crystal; space group; system; functional; remark; result
low-density non-crystalline InGaZnO4 (mass density 5.24 g/cm³); -; "O atom (bonded to 1 In, 1 Ga and 1 Zn; 3.45 Å from the defect) at interstitial H (charge +1; as a hydroxyl; nearest metals In at 2.4 Å, In at 2.6 Å, Ga at 2.9 Å, Ga at 3.0 Å and Zn at 3.2 Å)"; LAK on r2SCAN geometries; "such values missed their lab check; a learned potential made the glass"; ¹⁷O quadrupolar coupling constant C_Q 4.85 MHz
silicon nitride (Si3N4); #176; structure type: β-Si3N4, uniaxial loading ⊥ (10-10), zero lateral strain; r2SCAN; -; strain energy at 24% tensile strain 531.8 meV/atom